Computed values

compound; space group; system; method; unit cell dimension a [angstrom]; unit-cell parameter b [angstrom]; c [angstrom]; ⟨dNN⟩ (dopant site, 4-fold coordination) [angstrom]; relative change in mean atomic volume [%]
BaAu2GaAl; Cmme; Cd_Au (4-fold site), 1/12 substitution; GGA-PBEsol; 6.500; 6.532; 10.49; 2.755; 0.678